| Crystal | System | Functional | Remark | Thermochemical threshold at 0 K [eV] |
|---|---|---|---|---|
| gas-phase ion-pair formation e⁻ + InCl2(StBu) → InCl(StBu)⁺ + Cl⁻ + e⁻ | - | PBE0-D3(BJ)//ωB97X-D3(BJ) | not checked against measurements | 7.27 |
| reaction ScCl2Br(g) + e⁻ → ScClBr⁺(g) + Cl⁻(g) + e⁻ | - | PBE0-D3(BJ)//ωB97X-D3(BJ) | not checked against measurements | 8.64 |
| gas-phase DEA reaction YI2 + e⁻ → YI⁻ + I | - | CCSD(T)//ωB97X-D3(BJ) | not checked against measurements; includes a large, rough spin-orbit shift | 2.61 |
| reaction Co(CO)(NO)(g) + e⁻ → Co(NO)⁻(g) + CO(g) | - | B2GP-PLYP-D3(BJ)//ωB97X-D3(BJ) | not checked against measurements | 0.94 |
| the gas-phase dissociative ionization e⁻ + AlCl2(OSiMe3) → AlCl2⁺ + OSiMe3 + 2 e⁻ | - | B2GP-PLYP-D3(BJ)//ωB97X-D3(BJ) | not checked against measurements | 13.60 |
| gas-phase dissociative electron attachment e⁻ + MoCl3(OMe) → MoCl2(OMe) + Cl⁻ | - | CCSD(T)//ωB97X-D3(BJ) | not checked against measurements | -0.19 |
| the gas-phase ion-pair formation e⁻ + SnMe2I → SnMe2⁺ + I⁻ + e⁻ | - | PBE0-D3(BJ)//ωB97X-D3(BJ) | not checked against measurements | 6.57 |
| the gas-phase dissociative ionization e⁻ + MoO2I2 → MoO2I + I⁺ + 2 e⁻ | - | PBE0-D3(BJ)//ωB97X-D3(BJ) | not checked against measurements; includes a large, rough spin-orbit shift | 13.29 |
| the gas-phase dissociative ionization e⁻ + SiEt2Cl2 → SiEt2Cl + Cl⁺ + 2 e⁻ | - | PBE0-D3(BJ)//ωB97X-D3(BJ) | not checked against measurements | 17.82 |
| the gas-phase dissociative electron attachment e⁻ + Ru(allyl)Br(CO)2 → Ru(allyl)(CO)2 + Br⁻ | - | ωB97M-V//ωB97X-D3(BJ) | not checked against measurements | -0.71 |
| the gas-phase dissociative electron attachment e⁻ + Ir(CO)(PH3) → Ir(CO)⁻ + PH3 | - | PBE0-D3(BJ)//ωB97X-D3(BJ) | not checked against measurements; includes a large, rough spin-orbit shift | 0.68 |
| dissociative (e,2e) reaction of gas-phase MoO2Cl2(OH2) leading to neutral MoO2Cl(OH2) and the Cl⁺ ion | - | B2GP-PLYP-D3(BJ)//ωB97X-D3(BJ) | not checked against measurements | 16.66 |
| the gas-phase dissociative ionization e⁻ + Sn(SH)3 → Sn(SH)2 + SH⁺ + 2 e⁻ | - | ωB97M-V//ωB97X-D3(BJ) | not checked against measurements | 11.65 |
| gas-phase dissociative ionization e⁻ + SnH3Et → SnH3⁺ + C2H5 + 2 e⁻ | - | ωB97M-V//ωB97X-D3(BJ) | not checked against measurements | 10.28 |
| gas-phase ion-pair formation e⁻ + Ga(allyl)3 → Ga(allyl)2⁺ + allyl⁻ + e⁻ | - | B2GP-PLYP-D3(BJ)//ωB97X-D3(BJ) | not checked against measurements | 7.93 |
| the gas-phase dissociative electron attachment e⁻ + Co(O)H2 → Co(O)H⁻ + H | - | r²SCAN-D4//ωB97X-D3(BJ) | not checked against measurements; the double hybrid and the other functionals disagree; a species has a lower, rearranged form; the neutral has a lower form | -0.30 |
| reaction WHF(g) + e⁻ → WF⁺(g) + H⁻(g) + e⁻ | - | PBE0-D3(BJ)//ωB97X-D3(BJ) | not checked against measurements | 10.49 |
| the gas-phase dissociative electron attachment e⁻ + AsH2(OiPr) → AsH2 + OiPr⁻ | - | CCSD(T)//ωB97X-D3(BJ) | not checked against measurements | 1.09 |
| gas-phase dissociative ionization e⁻ + TiCpBr2 → TiBr2 + Cp⁺ + 2 e⁻ | - | B2GP-PLYP-D3(BJ)//ωB97X-D3(BJ) | not checked against measurements | 12.33 |
| dissociative (e,2e) reaction of gas-phase MoFCl3 leading to neutral MoFCl2 and the Cl⁺ ion | - | B2GP-PLYP-D3(BJ)//ωB97X-D3(BJ) | not checked against measurements | 16.31 |
| gas-phase dissociative ionization e⁻ + TiPhCl3 → TiCl3 + Ph⁺ + 2 e⁻ | - | PBE0-D3(BJ)//ωB97X-D3(BJ) | not checked against measurements | 10.82 |
| gas-phase dissociative ionization e⁻ + MoCl4(NCMe) → MoCl4 + MeCN⁺ + 2 e⁻ | NCMe: acetonitrile | ωB97M-V//ωB97X-D3(BJ) | not checked against measurements | 12.68 |
| the gas-phase ion-pair formation e⁻ + H3PO4 → PO(OH)2⁺ + OH⁻ + e⁻ | parent molecule: phosphoric acid | ωB97M-V//ωB97X-D3(BJ) | not checked against measurements | 11.48 |
| gas-phase dissociative ionization e⁻ + SnMe(NH2) → SnMe⁺ + NH2 + 2 e⁻ | - | r²SCAN-D4//ωB97X-D3(BJ) | not checked against measurements | 9.99 |